Q: What does r2SCAN give for Sc4FeRu (P4/mmm)?
A: The nearest neighbours (Sc–Fe) is 2.72 Å and the nearest neighbours (Sc–Ru) is 2.74 Å.

Q: What does r²SCAN+rVV10 give for Rb6H4S (Cmcm)?
A: The nearest neighbours (Rb–H) is 2.84 Å and the nearest neighbours (Rb–S) is 3.17 Å.

Q: What does r²SCAN+rVV10 give for C12H16N2O2S (P-1)?
A: The nearest neighbours (H–N) is 1.03 Å, the nearest neighbours (C–H) is 1.08 Å, the nearest neighbours (C–N) is 1.28 Å, the nearest neighbours (C–C) is 1.39 Å and the nearest neighbours (O–S) is 1.43 Å.

Task: estimate the r²SCAN+rVV10 result for KMgPuCl6 (P-31c).
Answer: nearest neighbours (Mg–Cl) 2.51 Å, nearest neighbours (Pu–Cl) 2.73 Å and nearest neighbours (K–Cl) 3.08 Å

Q: What does r2SCAN give for Sc6Ir5Ag (Immm)?
A: The nearest neighbours (Sc–Ir) is 2.77 Å and the nearest neighbours (Sc–Ag) is 2.83 Å.

Q: What does r²SCAN+rVV10 give for BaPb2MnSe4 (Cmcm)?
A: The nearest neighbours (Mn–Se) is 2.50 Å, the nearest neighbours (Pb–Se) is 2.97 Å and the nearest neighbours (Ba–Se) is 3.32 Å.

Q: What does r2SCAN give for Fe3Pt4Cu2 (C2/m)?
A: The nearest neighbours (Fe–Fe) is 2.48 Å, the nearest neighbours (Fe–Pt) is 2.56 Å and the nearest neighbours (Pt–Cu) is 2.63 Å.

Task: estimate the r²SCAN+rVV10 result for Ba(O2)5 (P4/mmm).
Answer: nearest neighbours (O–O) 1.21 Å and nearest neighbours (Ba–O) 2.67 Å

Q: What does r²SCAN+rVV10 give for C9H11NO6S (P-1)?
A: The nearest neighbours (H–O) is 0.98 Å, the nearest neighbours (H–N) is 1.03 Å, the nearest neighbours (C–H) is 1.08 Å, the nearest neighbours (C–N) is 1.33 Å, the nearest neighbours (C–O) is 1.34 Å and the nearest neighbours (C–C) is 1.37 Å.

Q: What does r2SCAN give for Sr2ScTaO6 (Fm-3m)?
A: The nearest neighbours (Ta–O) is 1.98 Å, the nearest neighbours (Sc–O) is 2.07 Å and the nearest neighbours (Sr–O) is 2.86 Å.

Q: What does r2SCAN give for Na5Co2S5 (I4mm)?
A: The nearest neighbours (Co–S) is 2.25 Å and the nearest neighbours (Na–S) is 2.66 Å.

Q: What does r²SCAN+rVV10 give for PdP2S6 (C2)?
A: The nearest neighbours (P–S) is 2.03 Å and the nearest neighbours (Pd–S) is 2.43 Å.

Task: estimate the r2SCAN result for LaGa (Pm-3m).
Answer: nearest neighbours (La–Ga) 3.27 Å

Task: estimate the r2SCAN result for Zr2VZn (P4/mmm).
Answer: nearest neighbours (Zr–Zn) 2.90 Å and nearest neighbours (Zr–V) 2.92 Å

Q: What does r2SCAN give for Cu3Au7Al2 (P-1)?
A: The nearest neighbours (Cu–Au) is 2.47 Å, the nearest neighbours (Cu–Cu) is 2.49 Å and the nearest neighbours (Au–Al) is 2.59 Å.

Q: What does r2SCAN give for Mg3Cu4Ga2 (C2/m)?
A: The nearest neighbours (Cu–Cu) is 2.41 Å, the nearest neighbours (Cu–Ga) is 2.42 Å and the nearest neighbours (Mg–Cu) is 2.67 Å.

Q: What does r²SCAN+rVV10 give for Gd2CoSiI2 (P3m1)?
A: The nearest neighbours (Co–Si) is 2.33 Å, the nearest neighbours (Gd–Co) is 2.99 Å, the nearest neighbours (Gd–Si) is 2.99 Å and the nearest neighbours (Gd–I) is 3.16 Å.

Q: What does r2SCAN give for CaPd2Ge2 (I4/mmm)?
A: The nearest neighbours (Ge–Ge) is 2.50 Å, the nearest neighbours (Pd–Ge) is 2.50 Å and the nearest neighbours (Ca–Ge) is 3.29 Å.

Task: estimate the r²SCAN+U+rVV10 result for C4H8O8V (Aea2).
Answer: nearest neighbours (H–O) 0.99 Å, nearest neighbours (H–C) 1.09 Å, nearest neighbours (C–O) 1.25 Å and nearest neighbours (V–O) 1.59 Å

Task: estimate the r²SCAN+U result for RbCrMo2O8 (P-3m1).
Answer: nearest neighbours (Mo–O) 1.72 Å, nearest neighbours (Cr–O) 1.96 Å and nearest neighbours (Rb–O) 3.01 Å

Task: estimate the r2SCAN result for Y2CuAs (Amm2).
Answer: nearest neighbours (Cu–As) 2.59 Å, nearest neighbours (Y–As) 2.95 Å and nearest neighbours (Y–Cu) 2.95 Å

Q: What does r2SCAN give for Sc6FeSn2 (P-62m)?
A: The nearest neighbours (Sc–Fe) is 2.69 Å and the nearest neighbours (Sc–Sn) is 3.00 Å.

Task: estimate the r2SCAN result for MgZnAl3 (P21/m).
Answer: nearest neighbours (Zn–Al) 2.53 Å and nearest neighbours (Mg–Zn) 2.82 Å

Q: What does r²SCAN+U+rVV10 give for Fr2VI5 (Fmm2)?
A: The nearest neighbours (V–I) is 2.59 Å and the nearest neighbours (Fr–I) is 3.95 Å.

Q: What does r2SCAN give for Ho(CO3)(OH) (P212121)?
A: The nearest neighbours (H–O) is 0.97 Å, the nearest neighbours (C–O) is 1.27 Å and the nearest neighbours (Ho–O) is 2.24 Å.

Task: estimate the r²SCAN+rVV10 result for La2YSb3 (P-3m1).
Answer: nearest neighbours (Y–Sb) 3.14 Å and nearest neighbours (La–Sb) 3.24 Å

Task: estimate the r2SCAN result for Lu2NS (P63/mmc).
Answer: nearest neighbours (Lu–N) 2.38 Å and nearest neighbours (Lu–S) 2.71 Å

Q: What does r2SCAN give for Sc3Pd5Ag (P63/mcm)?
A: The nearest neighbours (Sc–Pd) is 2.61 Å, the nearest neighbours (Ag–Ag) is 2.76 Å and the nearest neighbours (Pd–Pd) is 2.76 Å.

Task: estimate the r²SCAN+U result for FrMo3O8 (P-3m1).
Answer: nearest neighbours (Mo–O) 1.73 Å and nearest neighbours (Fr–O) 3.37 Å

Task: estimate the r2SCAN result for HfNi2As (P63/mmc).
Answer: nearest neighbours (Ni–As) 2.41 Å and nearest neighbours (Hf–Ni) 2.65 Å

Task: estimate the r²SCAN+rVV10 result for CsTlO (C2/m).
Answer: nearest neighbours (Tl–O) 2.32 Å and nearest neighbours (Cs–O) 2.95 Å

Q: What does r2SCAN give for Na4Sn3F10 (C2/c)?
A: The nearest neighbours (Sn–F) is 2.03 Å and the nearest neighbours (Na–F) is 2.24 Å.